Within SevenNet-l3i5 (machine-learned potential), Mn6AuGaC2 (manganese gold gallium carbide) (P4/mmm) is found to have a lowest optical phonon at the zone centre (negative if imaginary) of -35.24 cm⁻¹.